Formula	Space group	Case	Functional	Calculated E$_{gap}$ [eV]
AlGaSc$_{2}$N$_{4}$	P4/mmm, no. 123	4.5 GPa	HSE12	2.10
Y3SbTe2	P-3m1	on the lattice of In3SbTe2	optB86b-vdW	0.00